formula	symmetry	system	theory	⁶⁹Ga quadrupolar coupling constant CQ [MHz]	integrated spin magnetization in the atom's Voronoi volume [electrons]
wurtzite GaN	P63mc, #186	Co dopant on a Ga site, charge +1, spin 5/2, about C3v symmetry, nucleus: Ga with 4 N at 1.94 to 1.99 Å, 3.2 Å from the atom with the most spin, mean of 3 alike	PBEsol on HSE06 geometries	15.5	0.016